Calculated properties

At the r2SCAN meta-GGA level, an O atom (bonded to 3 In; to 3 In and 1 Zn without the defect; 3.92 Å from the defect) at an O vacancy holding two H (charge 0; as two H on metals; the missing O was bonded to 1 In, 1 Ga and 2 Zn; nearest metals Ga at 1.9 Å, Zn at 2.1 Å, Zn at 3.1 Å, In at 3.3 Å and In at 3.4 Å) in InGaZnO$_{4}$ quenched into the amorphous state at 270 K ps⁻¹ (remark: such values missed their lab check; a learned potential made the glass; includes a lasting rearrangement of the glass) shows a ¹⁷O quadrupolar coupling constant C_Q of 4.70 MHz and an EFG asymmetry parameter η of 0.83.